DFT results

| Formula | Symmetry | Functional | Result |
|---|---|---|---|
| LiBa4CuO4(CO3)2 | I-42m | r²SCAN | electron density of states mass 4.0 m_e; effective density of conduction states at 300 K 2e+20 per cm³; distance to the next conduction band 3.36 eV; hole mass 2.2 m_e; hole density of states mass 4.0 m_e; effective density of valence states at 300 K 2e+20 per cm³ |
| NaAgSnCl4 | Imma | r²SCAN+rVV10 | electron density of states mass 1.3 m_e; effective density of conduction states at 300 K 3.7e+19 per cm³; distance to the next conduction band 0.69 eV; hole mass 2.4 m_e; hole density of states mass 5.8 m_e; effective density of valence states at 300 K 3.5e+20 per cm³ |
| Mg2Al2Te2S3 | P-3m1 | r²SCAN+rVV10 | electron density of states mass 0.97 m_e; effective density of conduction states at 300 K 2.4e+19 per cm³; distance to the next conduction band 0.08 eV; hole mass 0.79 m_e; hole density of states mass 1.6 m_e; effective density of valence states at 300 K 5e+19 per cm³ |
| Li4As2O7 (lithium pyroarsenate) | P-1 | r²SCAN | electron density of states mass 0.62 m_e; effective density of conduction states at 300 K 1.2e+19 per cm³; distance to the next conduction band 1.35 eV; hole mass 6.8 m_e; hole density of states mass 7.7 m_e; effective density of valence states at 300 K 5.4e+20 per cm³ |
| Cs2TcI2Br4 | I4/mmm | r²SCAN+rVV10 | electron density of states mass 7.0 m_e; effective density of conduction states at 300 K 4.6e+20 per cm³; distance to the next conduction band of its spin 0.00 eV; hole mass 1.2 m_e; hole density of states mass 3.1 m_e; effective density of valence states at 300 K 1.3e+20 per cm³ |
| KTaBr3Cl3 | R3m | r²SCAN+rVV10 | electron density of states mass 7.3 m_e; effective density of conduction states at 300 K 5e+20 per cm³; distance to the next conduction band 0.00 eV; hole mass 1.7 m_e; hole density of states mass 2.0 m_e; effective density of valence states at 300 K 7.2e+19 per cm³ |
| RbPbMnBr5 | C2/c | r²SCAN+U+rVV10 | electron density of states mass 1.8 m_e; effective density of conduction states at 300 K 5.9e+19 per cm³; distance to the next conduction band of its spin 0.16 eV; hole mass 1.8 m_e; hole density of states mass 2.8 m_e; effective density of valence states at 300 K 1.2e+20 per cm³ |
| SiAsTe3 | R-3 | r²SCAN+rVV10 | electron density of states mass 0.36 m_e; effective density of conduction states at 300 K 5.5e+18 per cm³; distance to the next conduction band 0.40 eV; hole mass 0.51 m_e; hole density of states mass 2.2 m_e; effective density of valence states at 300 K 8.3e+19 per cm³ |
| Tl2Ca2O5 | Cmc21 | r²SCAN | electron density of states mass 0.36 m_e; effective density of conduction states at 300 K 5.4e+18 per cm³; distance to the next conduction band 0.92 eV; hole mass 2.7 m_e; hole density of states mass 5.2 m_e; effective density of valence states at 300 K 3e+20 per cm³ |
| DyHCl2 | P63/mmc | r²SCAN+rVV10 | electron density of states mass 1.7 m_e; effective density of conduction states at 300 K 5.4e+19 per cm³; distance to the next conduction band 0.00 eV; hole mass 1.6 m_e; hole density of states mass 1.9 m_e; effective density of valence states at 300 K 6.5e+19 per cm³ |
| K2Pd3PtSe6 | R-3m | r²SCAN+rVV10 | electron density of states mass 1.6 m_e; effective density of conduction states at 300 K 5.2e+19 per cm³; distance to the next conduction band 0.17 eV; hole mass 1.9 m_e; hole density of states mass 7.5 m_e; effective density of valence states at 300 K 5.2e+20 per cm³ |
| Cs2PtCl3F | Amm2 | r²SCAN+rVV10 | electron density of states mass 2.1 m_e; effective density of conduction states at 300 K 7.8e+19 per cm³; distance to the next conduction band 2.52 eV; hole mass 16 m_e; hole density of states mass 13 m_e; effective density of valence states at 300 K 1.1e+21 per cm³ |